{"formula": "Rb3Na3CrBr8", "sg": "C2/m", "xc": "r2SCAN+U+rVV10", "magnetic moment [μB per atom]": 0.27}